r²SCAN run on a-InGaZnO4 model prepared by cooling at 270 K/ps, Ga atom (bonded to 4 O at 1.84 to 1.91 Å), defect-free, quenched sample 2 (remark: such values missed their lab check; a learned potential made the glass; the sign means little, as η is near 1) finished: quadrupole coupling C_Q of ⁷¹Ga = -17.2 MHz, field-gradient asymmetry η = 0.91
PBEsol ΔSCF on r2SCAN+rVV10 geometries run on α-cristobalite SiO2(101) with 4.9 single silanols per nm², Hf atom (in C6H15HfN2; bonded to 2 N and C, and to 2 O of the surface) of the adsorbed product of the step O-Hf(NEtMe)3* → O-Hf(NEtMe)(NMeCHMe)* + HNEtMe (earlier: Hf(NEtMe)4 binds at O-H and loses NEtMe as HNEtMe), coverage 0.61 per nm² (remark: not checked against measurements; the product may have lower forms; less sure for a transition metal in a compound) finished: core-level Hf 4f7/2 binding-energy shift (relative to Hf bonded to 4 N in gaseous Hf(NEtMe)4) = 0.76 eV
r2SCAN-D4/SMD//B3LYP-D4 run on aqueous reaction with reactants H2O and GeH2(OH)(SiH3) and products H2 and GeH(OH)2(SiH3), undissociated molecules at 1 mol/L in pure water, no explicit solvent (remark: checked against only a few measurements) finished: Gibbs energy of reaction at 25 °C = -22.9 kJ/mol
r2SCAN ΔSCF on r2SCAN+rVV10 geometries run on a-HfO2 (6.7 OH/nm²), F atom (in ClF, which has no bond to the surface; bonded to Cl; accepting an H bond from O) of reacted ClF3 (split into ClF (with no bond to the surface) and 2 × F (on Hf)), coverage 0.84 per nm² (remark: not checked against measurements; one small patch, and a learned potential made the glass; other products may be lower) finished: initial-state part of the F 1s shift (relative to F bonded to Cl in gaseous ClF3, the mean over its unlike such atoms) = -1.82 eV
r2SCAN+rVV10//rev-vdW-DF2 run on surface reaction cyclo[CCH(O)CHCHCHCH](ads) → cyclo[CCCH(O)CHCHCH](ads) + H(ads) on Rh(211) (remark: the same calculation in rev-vdW-DF2 missed its lab check; the slab's lower magnetic state isn't used) finished: activation barrier from the adsorbed reactant = 0.62 eV
detailed balance with unit sticking on r2SCAN+rVV10//rev-vdW-DF2 run on CH3OH adsorbed on Al/Rh-terminated RhAl(110) (remark: the same calculation in rev-vdW-DF2 missed its lab check on binding energies) finished: log10 of the desorption rate constant in s⁻¹ (200 °C) = 8.4, log10 of the desorption rate constant in s⁻¹ (300 °C) = 9.6, log10 of the desorption rate constant in s⁻¹ (400 °C) = 10.5
scalar-relativistic PBE0 run on isolated neutral F–Sc diatomic system, lowest electronic state found, head-on collision, by centre-of-mass energy (remark: not checked against measurements) finished: distance of closest approach (at 1000 eV) = 0.376 Å, distance of closest approach (at 3000 eV) = 0.2308 Å
rev-vdW-DF2 run on MoO2Br2 adsorbed on the Mo(110) surface precovered with 10.7 × 10^14 NH/cm², 1.12 nm² cell (remark: this method missed its lab check on clean surfaces; the layer rearranges into a higher form than its reference, and a lower one may exist) finished: adsorption energy (negative if bound) = -2.79 eV
HSE06 on r2SCAN geometries run on amorphous Ga-Zn oxide (Ga:Zn = 5:1), O atom (bonded to 2 Ga and 1 Zn; 3.19 Å from the defect) at an O vacancy holding one H (charge -1; as H on metal; the missing O was bonded to 2 Ga and 1 Zn; nearest metals Ga at 1.2 Å, Ga at 1.8 Å, Zn at 2.5 Å, Ga at 3.3 Å and Ga at 3.3 Å) (remark: such values missed their lab check; a learned potential made the glass; metals trap two of the electrons, and in HSE06 such forms are almost never as stable as charge +1) finished: quadrupole coupling C_Q of ¹⁷O = 5.69 MHz
rev-vdW-DF2//r2SCAN+rVV10 run on otherwise bare NiSi(010) slab (Pnma, with b the smallest lattice parameter) carrying 0.9 F adatoms per nm², 1.13 nm² cell (remark: a rebuilt layer, which a real surface needn't reach; the starting surface has a lower form) finished: work function = 5.04 eV, change in work function from the unmodified surface = 0.17 eV
DD-RSH-CAM run on B-Ta2O5 (No. 15), substitutional Cd on the Ta site (CdTa) finished: zero phonon line (electron capture at charge -2) = 3.17 eV, relaxation energy (electron capture at charge -2) = 1.91 eV, mean phonon energy (electron capture at charge -2) = 55 meV, lower bound on the Huang Rhys factor (electron capture at charge -2) = 34.8, classical barrier to nonradiative capture (electron capture at charge -2) = 0.21 eV, emission peak if radiative (electron capture at charge -2) = 1.26 eV
r²SCAN run on amorphous In-Ga-Zn-O (In:Ga:Zn = 2:1:1), Ga atom (bonded to 4 O; 3.82 Å from the defect) at interstitial H (charge +1; as a hydroxyl; nearest metals Ga at 2.4 Å, In at 2.7 Å, In at 2.8 Å, Ga at 2.9 Å and Zn at 3.0 Å) (remark: not checked against measurements; a learned potential made the glass; without the cell's charged background, about 0.2 eV higher per unit of positive charge; with the core hole its sign may differ) finished: initial-state Ga 1s binding-energy shift (relative to its element's mean in the defect-free film) = 0.04 eV, initial-state Ga 1s binding-energy shift (relative to the same atom without the defect) = 0.04 eV
r²SCAN run on amorphous In-Ga-Zn oxide (In:Ga:Zn = 4:2:3), In atom (bonded to 5 O; 3.95 Å from the defect) at an O vacancy (charge +2; the missing O was bonded to 2 In, 1 Ga and 1 Zn; nearest metals In at 2.0 Å, Zn at 2.3 Å, Ga at 2.3 Å, In at 2.7 Å and In at 3.4 Å) (remark: not checked against measurements; a learned potential made the glass; the structure isn't a minimum in HSE06; without the cell's charged background, about 0.2 eV higher per unit of positive charge; with the core hole its sign may differ) finished: initial-state In 1s binding-energy shift (relative to its element's mean in the defect-free film) = 0.16 eV, initial-state In 1s binding-energy shift (relative to the same atom without the defect) = 0.04 eV
RPBE//rev-vdW-DF2 run on reaction Ir(CH2CHCH2)3(g) → Ir(s) + 3/2 CH3CHCH2(g) + 3/2 CH2CCH2(g) (remark: this method missed its lab check, putting depositions too far uphill) finished: electronic reaction energy = 0.07 eV, reaction free energy with each gas at 1 bar (200 °C) = -1.88 eV, reaction free energy with each gas at 1 bar (300 °C) = -2.26 eV, reaction free energy with each gas at 1 bar (400 °C) = -2.62 eV
RPBE//rev-vdW-DF2 run on cubic CoSi2 (No. 225), (1 1 1) face, outer planes as cut: Co/Si/Si/Co at depths of 0.0/0.8/2.3/3.1 Å (remark: not checked against measurements) finished: surface energy (at mid-range chemical potentials) = 2.6 J/m²
ωB97M-V/SMD//B3LYP-D4 with no outer waters and a literature proton hydration energy run on aqueous half-reaction [Fe(OH)3(H2O)3] + e⁻ ⇌ [Fe(OH)3(H2O)]⁻ + 2 H2O (remark: this method missed its lab check; the method's mean absolute error on like measurements is 0.49 V) finished: standard reduction potential vs SHE = 0.04 V
r2SCAN ΔSCF run on alpha-SnO, substitutional F on the O site (FO), charge +1, atom: Sn with 3 O at 2.14 to 2.23 Å and 1 F at 2.37 Å, 2.4 Å from the defect (remark: such values missed their lab check, which had only other elements) finished: core-level Sn 3d binding-energy shift (relative to the perfect crystal) = 0.39 eV, initial-state part of the Sn 3d shift (relative to the perfect crystal) = 0.39 eV, final-state (screening) part of the Sn 3d shift (relative to the perfect crystal) = 0.00 eV
HSE06 on r2SCAN geometries run on amorphous In-Ga-Zn oxide (In:Ga:Zn = 2:3:1), Ga atom (bonded to 4 O; 3.96 Å from the defect) at an O vacancy holding one H (charge +1; as H on metal; the missing O was bonded to 1 In, 2 Ga and 1 Zn; nearest metals Ga at 2.0 Å, Ga at 2.2 Å, Zn at 2.2 Å, In at 2.6 Å and Ga at 2.9 Å) (remark: such values missed their lab check; a learned potential made the glass; includes a lasting rearrangement of the glass) finished: quadrupole coupling C_Q of ⁷¹Ga = 17.2 MHz
r2SCAN on HSE06 geometries run on hafnon (HfSiO4), H–N complex (H_{i}–N_{O}), charge -1, spin 1/2, about C1 symmetry, nucleus: O with 1 Si at 1.60 Å and 2 Hf at 2.18 to 2.22 Å, 2.18 Å from the atom with the most spin (remark: this charge is never the stable one) finished: net spin on the atom (in its Voronoi cell) = 0.033 electrons
r2SCAN+rVV10 run on wurtzite Al0.67Sc0.33N with Ti on 8.33% of the cation sites and C on 8.33% of the anion sites, stress-free, one quasi-random Al28Sc16Ti4C4N44 cell, single domain (remark: not checked against measurements) finished: piezoelectric constant e33 = 2.90 C/m², piezoelectric constant e31 = -0.75 C/m², piezoelectric constant e15 = -0.18 C/m², piezoelectric constant e31,f of a clamped film = -2.89 C/m²
ωB97M-V//ωB97X-D3(BJ) run on gas-phase dissociative electron attachment e⁻ + SnMe3(OPh) → SnMe3⁻ + OPh (remark: not checked against measurements) finished: thermochemical threshold energy at 0 K = 1.39 eV
B2GP-PLYP-D3(BJ)//ωB97X-D3(BJ) run on gas-phase dissociative ionization e⁻ + OEt → C2H5⁺ + O + 2 e⁻, parent molecule: ethoxyl radical (remark: not checked against measurements; a structure keeps a stray imaginary mode) finished: thermochemical threshold energy at 0 K = 11.92 eV
ωB97M-V//ωB97X-D3(BJ) run on gas-phase ion-pair formation e⁻ + TiCl2(OtBu) → TiCl(OtBu)⁺ + Cl⁻ + e⁻ (remark: not checked against measurements) finished: thermochemical threshold energy at 0 K = 8.06 eV
ωB97M-V//ωB97X-D3(BJ) run on gaseous Cu(acac)(CNMe), name: (acetylacetonato)(methyl isocyanide)copper (remark: not checked against measurements; the ion is at best metastable; a dipole-bound anion wouldn't show in this basis) finished: adiabatic electron affinity = -0.02 eV